First-principles data

Sr6NbO8 [Fm-3m] by r²SCAN -> net magnetization 0.00 μB/atom
C10H16ClNO4 [P21/m] by r²SCAN+rVV10 -> N 2p PDOS per atom integrated over occupied states 3.9, band center ε_2p − E_VBM of occupied N states -7.86 eV, Cl 3p PDOS per atom integrated over occupied states 1.4, band center ε_3p − E_VBM of occupied Cl states -7.78 eV
Rb2U2SnSe6 [C2/m, monoclinic] by HSE06 -> calculated Eg (direct) 1.85 eV
PbBiFeTiO6 [Imm2] by r²SCAN+U shifted to the HSE06 gap -> static refractive index n(0) 2.34, electronic dielectric constant 5.49, RI at 589 nm 2.44, birefringence in the long-wavelength limit 0.024, birefringence value (Δn) at λ = 589 nm 0.028, Abbe no. 18
HfPtGa5 [P4/mmm] by r²SCAN -> intraband plasma frequency 5.67 eV, rms Fermi velocity ⟨v_F²⟩^(1/2) 7.76 ×10⁵ m/s, product of electrical resistivity ρ and carrier mean free path λ 12.6 ×10⁻¹⁶ Ω m², ħω_p,min 4.29 eV, largest principal value of ωp 6.24 eV, resistivity scaling figure of merit ρλ for the best axis 10.7 ×10⁻¹⁶ Ω m²
RbK4CuO2Se [P4/mmm, tetragonal] by r²SCAN+rVV10 -> formation energy -1.25 eV atom⁻¹
Sc4TiAl3 [P4/mmm, tetragonal] by r²SCAN -> zz component of the Sc electric-field-gradient tensor in its principal axis system 0.55 ×10²¹ V/m², asymmetry parameter η of the Sc EFG tensor 0.77, Sc quadrupolar coupling constant CQ (absolute value) 2.94 MHz, highest zero-field quadrupole resonance frequency of the Sc nuclei 0.591 MHz, zz component of the Ti electric-field-gradient tensor in its principal axis system 0.07 ×10²¹ V/m², asymmetry parameter η of the Ti EFG tensor 0.00
TbCoC [P42/mmc] by r²SCAN -> worst-axis ρ0λ 136 ×10⁻¹⁶ Ω m²
gallium nitride [P42/mnm, tetragonal] by r²SCAN -> C11 276 GPa, C12 126 GPa, C13 121 GPa, C33 389 GPa, C44 90.9 GPa, C66 103 GPa
K2B4O5(OH)4 [Pbcn, orthorhombic] by r²SCAN -> calculated Eg (direct) 5.86 eV
Hf2CuAl [P4/mmm, tetragonal] by r²SCAN -> worst-axis ρ0λ 23.9 ×10⁻¹⁶ Ω m²
NaSrPuCl6 [P-31c, trigonal] by r²SCAN+rVV10 -> plutonium site moment 4.71 μ_B
γ-indium sulfide by r²SCAN+rVV10 -> average In Bader charge 1.41 e, average S Bader charge -0.94 e
Fr2Se2O5 [Cm] by r²SCAN+rVV10 -> calculated Eg (direct) 4.08 eV, calculated band gap in the presence of spin-orbit coupling 3.89 eV, calculated min. direct gap (incl. SOC) 4.06 eV
Li2Tl [Cmcm, orthorhombic] by r²SCAN -> ε″ (interband, 3 eV) 13, ε″ (interband, 5 eV) 3.2
La2Ni3Ge5 [Ibam, orthorhombic] by r²SCAN -> ratio of absorption cross-section to particle volume for a small sphere suspended in water at wavelengths of 400 to 700 nm 15 μm²/μm³, ratio of absorption cross-section to particle volume for a small sphere suspended in water at wavelengths of 700 to 1350 nm 6.1 μm²/μm³
PtAgAu3 [C2/c] by r²SCAN -> lightness (L*) 80, CIELAB a* 1, b* value 4, CIELAB chroma C* 4
MgNbCo2 [P4/mmm, tetragonal] by r²SCAN -> wavelength of the reflectance dip 520 nm, reflectance at the local minimum of the reflection spectrum 49 %
CaLa3Ni14 [R3m, rhombohedral] by r²SCAN -> electronic density of states at the Fermi level N(EF) 0.71 per eV per atom
ScNb5C3 [C2/m, monoclinic] by r²SCAN -> ε″ (interband, 0.5 eV) 74, ε″ (interband, 0.75 eV) 41, ε″ (interband, 1 eV) 30, ε″ (interband, 1.25 eV) 25, ε″ (interband, 1.5 eV) 22, ε″ (interband, 2 eV) 19
Li3Pu2HfSe6 [C2/m, monoclinic] by r²SCAN -> electronic density of states at the Fermi level N(EF) 0.55 per eV per atom
LaY4Ag5 [P4/mmm, tetragonal] by r²SCAN -> average Bader volume of La 25.1 Å^3, average Bader volume of Y 17.2 Å^3, average Bader volume of Ag 30.3 Å^3
LaAm5N6 [C2/m, monoclinic] by r²SCAN -> calculated width of the forbidden gap in the insulating spin sub-band 1.17 eV
Na2HgO2 [I4/mmm, tetragonal] by r²SCAN -> Hg 5d PDOS per atom integrated over occupied states 9.6, band center ε_5d − E_VBM of occupied Hg states -6.64 eV, O 2p PDOS per atom integrated over occupied states 5.2, band center ε_2p − E_VBM of occupied O states -1.46 eV
HfSiS [P4/nmm, tetragonal] by r²SCAN -> Hf 5d PDOS at EF (states/eV/Hf atom) 0.22, Si 3p PDOS at EF (states/eV/Si atom) 0.054, S 3p PDOS at EF (states/eV/S atom) 0.032
SrIrZn3 [P4/nmm] by r²SCAN -> mean atomic volume 20.7 Å³ per atom
HgP2 [Pna21] by r²SCAN -> electron effective mass 0.52 mₑ
CaLa2SnO6 [R-3, rhombohedral] by r²SCAN -> La 5d PDOS per atom integrated over occupied states 1.2, band center ε_5d − E_VBM of occupied La states -1.98 eV, La 4f PDOS per atom integrated over occupied states 0.2, band center ε_4f − E_VBM of occupied La states -1.26 eV, Sn 5s PDOS per atom integrated over occupied states 0.6, band center ε_5s − E_VBM of occupied Sn states -5.63 eV
CaMg3Si3O10 [P-1] by r²SCAN -> hole effective mass along a direction 4° from [1−11] 5.6 mₑ, hole effective mass along a direction 15° from [11−1] 26 mₑ
TlNp2Br8 [P-1, triclinic] by r²SCAN+U -> net magnetization 0.64 μB/atom
ordered Hf0.5Zr0.5GeO4 [I-4m2, tetragonal] by r²SCAN -> G 92.4 GPa, Young's modulus 243 GPa, transverse contraction ratio 0.31, ρ 6.43 g cm⁻³, bulk modulus under hydrostatic loading 214 GPa, universal anisotropy index (5G_V/GR + KV/KR − 6) 1.1
Cs2KMn3F12 [C2/c] by r²SCAN+U -> formation energy -2.98 eV atom⁻¹